Relaxed structures from a DFT study of Na on Zn's site in MgZnSe2 (P-4m2)

They can include metastable forms and reference structures, such as a clean host or a free molecule. Learned potentials proposed many of the starting structures, and made any amorphous part.

A periodic cell (Mg12NaSe24Zn11, net moment 1 μB), relaxed in DD-RSH-CAM:
48
Lattice="-4.0806 -8.1612 -5.8158 4.0806 -8.1612 5.8158 -8.1612 4.0806 5.8158" pbc="T T T"
Zn -6.178 -6.154 -2.96
Se -2.08 -12.289 -1.553
Se -6.121 -8.152 -1.487
Se -6.128 -4.119 -1.545
Se -2.049 -8.301 -1.379
Se -2.04 -3.669 -1.225
Mg -0.043 -12.281 -0.056
Mg -8.154 -8.161 0.01
Mg -4.093 -8.217 0.036
Mg -8.144 -4.069 -0.007
Mg -4.218 -4.066 0.085
Se -0.16 -14.272 1.417
Se -7.981 -2.018 1.401
Se -4.114 -10.25 1.537
Se -0.024 -10.26 1.484
Se 0.003 -6.161 1.465
Se -8.153 -6.118 1.502
Se -4.08 -6.139 1.496
Se -4.003 -2.012 1.528
Se 0.031 -1.996 1.534
Zn -6.142 -10.225 2.936
Zn -2.057 -10.223 2.903
Zn -10.169 -6.123 2.935
Zn -6.12 -6.132 2.904
Zn -2.028 -6.108 2.872
Na -10.186 -1.996 2.923
Zn -6.075 -2.044 2.886
Zn -1.985 -2.027 2.947
Se -2.023 -8.149 4.244
Se -6.14 -12.254 4.338
Se -6.127 -8.168 4.305
Se 2.01 -8.19 4.3
Se -6.102 -4.085 4.295
Se -2.022 -4.092 4.295
Se -6.111 -0.011 4.311
Mg -4.048 -8.174 5.76
Mg -0.043 -8.163 5.812
Mg 4.054 -8.141 5.816
Mg -8.141 -4.143 5.8
Mg -4.063 -4.081 5.788
Mg 0.001 -4.104 5.823
Mg -8.039 0.024 5.917
Se -4.08 -6.131 7.282
Se -0.085 -6.139 7.321
Se -4.079 -2.058 7.312
Zn -6.137 -6.045 8.583
Zn -2.087 -6.118 8.748
Zn -6.126 -2.066 8.683

A periodic cell (Mg12NaSe24Zn11, charge +2, net moment 1 μB), relaxed in DD-RSH-CAM with forces of up to 0.16 eV/Å left:
48
Lattice="-4.0806 -8.1612 -5.8158 4.0806 -8.1612 5.8158 -8.1612 4.0806 5.8158" pbc="T T T"
Zn -6.586 -6.043 -2.565
Na -2.231 -6.254 -2.005
Se -1.968 -12.293 -1.46
Se -6.092 -8.143 -1.52
Se -6.166 -3.999 -1.401
Se -2.048 -3.762 -1.268
Se -1.993 -8.818 -1.055
Mg -8.358 -4.048 -0.106
Mg -8.167 -8.126 -0.018
Mg -4.099 -3.969 0.084
Mg -0.022 -3.974 0.117
Mg -4.212 -8.222 0.158
Se 0.813 -14.288 1.254
Se -9.03 -2.027 1.33
Se -3.998 -6.088 1.442
Se -8.154 -6.049 1.419
Se -4.074 -10.286 1.536
Se 0.003 -6.092 1.513
Se 0.049 -10.303 1.618
Se -4.132 -1.955 1.583
Se 0.057 -1.926 1.585
Zn -6.081 -6.065 2.739
Zn -6.197 -10.23 2.812
Zn -10.122 -6.285 2.819
Zn -2.039 -10.183 2.915
Zn -2.018 -6.148 2.933
Zn -2.023 -2.044 2.878
Zn -5.765 -1.987 3.319
Se -6.151 -12.333 4.07
Se -6.138 -8.107 4.062
Se -2.059 -8.182 4.341
Se 2.095 -8.046 4.327
Se -6.175 -4.123 4.283
Se -2.034 -4.072 4.271
Se -6.182 0.103 4.343
Mg -4.222 -8.157 5.67
Mg -7.999 -8.09 5.731
Mg 0.035 -8.18 5.765
Mg -4.072 -4.133 5.764
Mg 0.006 -4.073 5.757
Mg -7.995 -4.152 6.039
Se -4.144 -6.182 7.231
Se 0.034 -6.13 7.243
Se -4.118 -2.048 7.203
Zn -2.079 -6.195 8.523
Zn -6.086 -2.025 8.673
Zn -6.049 -6.035 8.791
Mg -3.963 -4.134 11.514

A periodic cell (Mg12NaSe24Zn11, charge +2, net moment 1 μB), relaxed in HSE06:
48
Lattice="-4.0806 -8.1612 -5.8158 4.0806 -8.1612 5.8158 -8.1612 4.0806 5.8158" pbc="T T T"
Zn -6.606 -6.048 -2.557
Na -2.236 -6.258 -2.005
Se -1.968 -12.318 -1.487
Se -6.086 -8.138 -1.528
Se -6.164 -4.002 -1.426
Se -2.043 -3.73 -1.268
Se -1.999 -8.806 -1.072
Mg -8.356 -4.053 -0.106
Mg -8.169 -8.12 -0.019
Mg -4.106 -3.978 0.089
Mg -0.009 -3.979 0.125
Mg -4.194 -8.234 0.159
Mg 0.143 -8.244 0.216
Se 0.812 -14.278 1.248
Se -9.035 -2.025 1.322
Se -8.166 -6.05 1.443
Se -4.003 -6.094 1.463
Se 0.006 -6.101 1.528
Se -4.083 -10.293 1.565
Se 0.051 -10.309 1.641
Se -4.109 -1.957 1.588
Se 0.054 -1.928 1.595
Zn -6.088 -6.064 2.74
Zn -6.202 -10.225 2.817
Zn -10.13 -6.272 2.843
Zn -2.042 -10.179 2.91
Zn -2.016 -6.143 2.931
Zn -2.014 -2.043 2.889
Zn -5.735 -1.993 3.325
Se -6.137 -8.105 4.05
Se -6.147 -12.326 4.059
Se -2.061 -8.177 4.322
Se 2.095 -8.065 4.321
Se -6.181 -4.118 4.27
Se -2.033 -4.073 4.262
Se -6.183 0.096 4.319
Mg -4.223 -8.157 5.666
Mg -8.002 -8.081 5.724
Mg 0.026 -8.175 5.767
Mg -4.076 -4.128 5.763
Mg 0.011 -4.062 5.755
Se -4.135 -6.18 7.241
Se -4.117 -2.045 7.215
Se 0.026 -6.122 7.253
Zn -2.077 -6.186 8.525
Zn -6.083 -2.044 8.667
Zn -6.046 -6.033 8.775
Mg -3.952 -4.133 11.517
